DFT results

## BiI3-type ferric chloride
DFT (LDA) results
remark: not the ground state; doubtful: the smearing may have much effect on the result
magnetic moment: 1.21 μB per atom

## FeNiF6 (space group R-3), on the lattice of FePdF6
DFT-PBEsol results
remark: doubtful: the cells may be in different spin or electronic states, so their differences needn't come from the stated change
magnetic moment: 0.75 μB per atom